First-principles data

LDA gives B2 VRu a density of states within about 0.4 eV of the Fermi level of 1.586 states/eV per atom.
HSE06 predicts that Li substituting for Na (Li$_\text{Na}$) in disodium acetylide in Immm, orthorhombic (1 in 16) has a calculated widest gap near the Fermi level of 4.733 eV and a calculated gap between filled and empty levels of 4.733 eV.